Calculated properties

Compound, Functional, Interfacial energy γ [J/m^2]
"Mo3Si–Si(110) interface, with interfacial Ga", r2SCAN, 1.21